DFT results

α-cristobalite SiO2(101) surface with 4.9 single silanol groups per nm², band of the umbrella of CH3 bonded to O (2 modes per cell) at the reacting site after the step O-Hf(OMe)3* → O-HfH(OMe)2* + H2C=O (earlier: Hf(OMe)4 monomer binds at O-H and loses OMe as MeOH), supercell cross-section 1.6 nm² by DFT-PBEsol (remark: such values missed their lab check in r2SCAN+rVV10; another conformer than in r2SCAN+rVV10; the product may have lower forms) → harmonic wavenumber (intensity-weighted mean) 1403 cm-1